Computed values

compound; symmetry; case; theory; remark; result
monoclinic hafnium dioxide; #14; (Sr_Hf + C_O) complex, charge +2, at a 3-fold site of O, C1 symmetry, local vibrational mode: the 2nd highest of 3, mainly a stretch of O-C; HSE06 at r2SCAN's lattice; its lab check passed, but had no case like this; harmonic wavenumber 1171 cm-1
gaseous CH3CHF; -; name: 1-fluoroethyl radical; ωB97M-V without VV10//ωB97X-D3(BJ); -; dipole moment 1.64 D
amorphous Si3N4, surface groups: 4.3 NH2/nm² + 4.3 NH/nm²; -; "reaction Ru(dmbd)(CO)3 → RuC9H10O3(NH2)* (in which the surface's Si-N bond parts, with what it took from the surface in brackets; Ru(dmbd)(CO)3 = tricarbonyl(2,3-dimethylbutadiene)ruthenium) at a full inhibitor layer of butanal (bound by butanal → C4H8O*; 0.9 per nm²), surface cell area 1.16 nm²"; rev-vdW-DF2//r2SCAN+rVV10; "not checked against measurements; its edge-sharing tetrahedra may be unusually reactive; one patch of a glass that a learned potential made; the slab has a lower form"; "transition-state energy (relative to the separated reactants) 0.60 eV; activation barrier (from the adsorbed state) 1.30 eV; shift of the transition-state energy by the inhibitor (inhibited less uninhibited surface, each at its best site) -0.40 eV; reaction energy (from the separated reactants to the adsorbed products) 0.14 eV"
Ta4AlC3 MAX phase; -; r2SCAN lattice parameters and atomic positions; r2SCAN + Boltzmann transport with a constant relaxation time; this method missed its lab check on Hall coefficients for a constant mean free path; "ordinary weak-field Hall coefficient at 295 K (negative if electron-like) (field along a) -8.36 ×10⁻¹⁰ m³/C; ordinary weak-field Hall coefficient at 295 K (negative if electron-like) (field along c) -1.77 ×10⁻¹⁰ m³/C; ordinary weak-field Hall coefficient at 295 K (negative if electron-like) (averaged over directions) -6.17 ×10⁻¹⁰ m³/C"
gaseous GaMeBr2; -; name: dibromo(methyl)gallium; r2SCAN-D4//ωB97X-D3(BJ); this method's mean absolute error is over its lab check's limit; vertical ionization energy 9.98 eV
(10-14)-oriented MnCl2 surface; -; reaction Mn* + Cl* + CH4(g) → Mn(CH3)* + HCl(g) at a top Mn atom (originally bonded to 5 Cl), 1.58 nm² supercell; HSE06-D3(BJ)//r2SCAN+rVV10; not checked against measurements; reaction energy of the ligand's uptake 2.68 eV
amorphous In-Ga-Zn oxide (In:Ga:Zn = 2:1:1); -; "In atom (neighbours O at 2.09, 2.10, 2.16, 2.18 and 2.25 Å; nearest metal In at 3.09 Å; 2.19 Å from the defect) at an O vacancy (charge +2; the missing O was bonded to 2 In and 1 Ga; nearest metals In at 2.2 Å, Ga at 2.9 Å, Zn at 3.2 Å, In at 3.4 Å and Ga at 3.8 Å)"; r2SCAN ΔSCF; "not checked against measurements; a learned potential made the glass; without the cell's charged background, about 0.2 eV higher per unit of positive charge"; core-level In 3d binding-energy shift (relative to its element's mean in the defect-free film) 0.46 eV
substitutional W at the Ti site 5.1 Å below the Si/Ti-terminated Ti5Si3(0001) surface; -; -; rev-vdW-DF2; -; "height of W above the clean surface's top atoms -5.12 Å; displacement of W from the lattice site 0.11 Å; distance from W to the nearest Si 2.57 Å; distance from W to the nearest Ti 3.05 Å; Bader charge of W -0.30 e; largest displacement of a host atom 0.08 Å"
amorphous SiO2 surface bearing 4.1 OH groups per nm²; -; "reaction Ru(tmm)(CO)3 → Ru(tmm)(CO)2* + CO (Ru(tmm)(CO)3 = tricarbonyl(trimethylenemethane)ruthenium) at a full inhibitor layer of tris(dimethylamino)(methyl)silane (bound by SiMe(NMe2)3 + H* → SiC5H15N2* + C2H7N; 1.4 per nm²), less one molecule per cell,, surface cell area 1.45 nm², p = 10 Pa"; transition-state theory on r2SCAN+rVV10; "not checked against measurements; an unconfirmed saddle; one patch of a glass that a learned potential made; the slab has a lower form; with estimated vibrations"; "log10 of the prefactor of the reaction from the adsorbed state in s⁻¹ (250 °C) 11.9; log10 of the rate constant of the reaction from the adsorbed state in s⁻¹ (250 °C) -5.8"
cubic iridium; #225; pure shear stress on the (110) plane in the [001] direction; r²SCAN; -; "strain normal to the plane (at 1.4% shear strain) 0.0 %; strain normal to the plane (at 3.5% shear strain) 0.1 %; strain normal to the plane (at 7% shear strain) 0.2 %; strain normal to the plane (at 10.5% shear strain) 0.5 %"
reaction Ru(chd)(CO)3* + O* → Ru(cyclo[CH2CHCHCHCHCH])(CO)3* + OH* on Ru(0001) precovered with 7.5 O per nm²; -; 1.59 nm² cell, chd: 1,3-cyclohexadiene; RPBE//rev-vdW-DF2; the clean surface's cell may differ in width; energy of the transition state less that on the clean surface, both relative to the gas 1.68 eV
gallium mononitride; -; (H_i + Li_Ga) complex, spin state with total moment 1 μB for defect charge 0 and 0 μB for defect charge -1; DD-r2SCAN + one-dimensional multiphonon theory with HSE06 coupling; "from an extrapolated curve; near or past the s-wave limit, so it only shows fast capture; such values missed their lab check badly, and real capture can be far faster"; direct multiphonon capture cross-section at 300 K (hole capture at charge -1) 5.3e-13 cm²
hexagonal niobium disilicide; #180; single Si self-diffusion hop by the vacancy mechanism, jump vector (0.32, 0.16, 0.33) in fractional coordinates, jump length 2.56 Å; r²SCAN; not checked against measurements; energy barrier 0.85 eV
gaseous ZrI2⁺; -; doublet, cation of: zirconium diiodide; ωB97X-D3(BJ); -; "Hirshfeld charge on the Zr atom 0.82 e; Hirshfeld charge on each I atom 0.09 e; Hirshfeld spin population on the Zr atom 1.00; Hirshfeld spin population on each I atom 0.00"
cubic carborundum; #216; intrinsic stacking fault (ISF) on (111), 2% biaxial compressive strain in the plane; LDA on r2SCAN geometries; not checked against measurements; fault energy -21.4 mJ/m²
a-In-Ga-O (cation ratio In:Ga = 1:1); -; "In atom (neighbours O at 2.14, 2.15, 2.16, 2.18, 2.18 and 2.23 Å; nearest metal Ga at 3.04 Å; 4.71 Å from the defect) at an O vacancy (charge +1; the missing O was bonded to 2 In and 1 Ga; nearest metals Ga at 1.7 Å, In at 1.9 Å, In at 2.7 Å, Ga at 3.1 Å and Ga at 3.3 Å)"; LAK on r2SCAN geometries; "a learned potential made the glass; this form is never the stable one in HSE06"; "net s spin on the atom (in its PAW sphere) 0.002 electrons; net p spin on the atom (in its PAW sphere) 0.002 electrons; net d spin on the atom (in its PAW sphere) 0.001 electrons"
gaseous AsClBr2⁻; -; doublet, anion of: dibromochloroarsine; ωB97X-D3(BJ); -; "harmonic wavenumber (mode 1 of 6 in ascending order) 21 cm-1; harmonic wavenumber (mode 2 of 6 in ascending order) 76 cm-1; harmonic wavenumber (mode 3 of 6 in ascending order) 126 cm-1; harmonic wavenumber (mode 4 of 6 in ascending order) 154 cm-1; harmonic wavenumber (mode 5 of 6 in ascending order) 174 cm-1; harmonic wavenumber (mode 6 of 6 in ascending order) 399 cm-1"
reaction Al(CH3CH(CH2)CH3)3Cl* + Ti(N(CH3)2)2Cl* → Ti(CH3CH(CH2)CH3)(N(CH3)2)2Cl* + Al(CH3CH(CH2)CH3)2Cl* on Al-terminated Al3Ti(110); -; -; RPBE//rev-vdW-DF2; only an estimate, as no saddle converged; activation barrier from the separately adsorbed reactants 1.92 eV
Mo(110) with a terrace Cl density of 0.9 per nm²; -; etch step *MoOCl2 + *Cl → MoOCl3(g) (the Mo is an adatom, and takes Cl from the terrace), 1.12 nm² supercell; r2SCAN+rVV10; "not checked against measurements; a structure isn't fully relaxed"; reaction energy (to the adsorbed product in its lowest form found) 0.59 eV
bare, unpassivated (110) RuAl; -; "surface Ru atom (bonded to 6 Al and 4 Ru, and to O and C of the adsorbate; 0.1 Å above the adsorbate-free surface's top heavy atom; one of 2 alike) beside reacted Mo(CO)6 (split into C5MoO5 (on Al and Ru) and CO (on Al and Ru)), adsorbate coverage of 1.00 per nm²"; RPBE ΔSCF on r2SCAN+rVV10 geometries; "its lab check passed, but had no case like this; its calibration, in a metal, may not carry over; other products may be lower"; core-level Ru 3d5/2 binding energy (from the Fermi level, calibrated to one measured line) 278.92 eV
reactant complex (RC) for MoF6 + (CH3)3CNH2 → Mo((CH3)3CNH)F5 + HF (protolysis, gas phase); -; singlet state; PW6B95-D3(BJ)//ωB97X-D3(BJ); not checked against measurements; enthalpy at 298 K relative to the separated reactants -67.2 kJ/mol
hexagonal tantalum(III) nitride; #187; WC-type, [0001] tension under a constant hydrostatic tensile stress of 2 GPa, other stress components relaxed, stress and strain relative to the hydrostatic state; r²SCAN; -; "stiffness of the softest long-wavelength acoustic wave (at 10% tensile strain) 124.2 GPa; stiffness of the softest long-wavelength acoustic wave (at 15% tensile strain) 67.2 GPa"
diamond cubic Si; Fd-3m; Te on Si's site next to interstitial N, charge +1, Cs symmetry, local vibrational mode: the 2nd highest of 3; r²SCAN; -; "harmonic wavenumber 682 cm-1; harmonic wavenumber (64-site cell, one k-point) 692 cm-1; harmonic wavenumber (¹⁵N in place of ¹⁴N at the defect's N) 668 cm-1; harmonic wavenumber (³⁰Si in place of ²⁸Si at a Si 1.74 Å from the defect's N) 677 cm-1"
clean Cu(111) surface; -; "reaction Hf(MeCp)2Me(OMe) → Hf(MeCp)2(OMe)* + Me* (Hf(MeCp)2Me(OMe) = methoxo(methyl)bis(methylcyclopentadienyl)hafnium) at a full inhibitor layer of 3-hexyne (bound by hexyne → C6H9* + ½ H2; 2.7 per nm²), surface cell area 1.48 nm², p = 10 Pa"; transition-state theory on r2SCAN+rVV10; "not checked against measurements; a product has no bond to the surface, and might desorb; an unconfirmed saddle; the inhibitors move aside, over an unknown barrier; with estimated vibrations"; "log10 of the net rate per site in s⁻¹, ignoring competing reactions (150 °C) -29.2; log10 of the net rate per site in s⁻¹, ignoring competing reactions (250 °C) -24.3; log10 of the net rate per site in s⁻¹, ignoring competing reactions (350 °C) -21.3"